Nb3VMo4 (P4/mmm) | GGA-PBEsol (remark: without LO-TO splitting) | ω_max(Γ): 305 cm⁻¹